formula & space group & case & functional & range of the isomer shifts of ¹¹⁹Sn's sites [mm/s] & quadrupole splitting of ¹¹⁹Sn [mm/s] \\
\hline
CaIrSn2 & Cmcm & element: Sn & r2SCAN & 0.00 & 1.18 \\